Within r²SCAN, a (110) slab of cubic TiCu₂Ga (Fm3̄m) (6.3 Å film) is found to have an electronic DOS in a window of about ±0.2 eV centered on the Fermi energy of 0.719 states/eV per atom.
Within r²SCAN+SOC, Hf substituting for Zr (site 1 of 2) in Zr4TiC5 (C2/m) (1 in 12) (remark: doubtful: it includes the strain energy of another functional's geometry) is found to have a substitutional energy of -0.15 eV.